Computed values

Q: What does DFT-PBE give for ordered Ba0.5Ca0.5RuO3 (space group Imm2, #44)?
A: The volume per atom is 12.6 Å3/atom.

Task: estimate the PET-OMat-S (machine-learned potential) result for TiHf2O6 (space group C222, #21).
Answer: volume per atom 23.3 Å3/atom

Q: What does DFT (LDA) give for Mg7SeTe6 (space group R-3m, #166)?
A: The volume per atom is 25.0 Å3/atom.

Task: estimate the SevenNet-l3i5 (machine-learned potential) result for ordered Hf0.5Zr0.5O2 (space group Cmmm, #65) (+1% isotropic strain within the (001) plane).
Answer: volume per atom 13.2 Å3/atom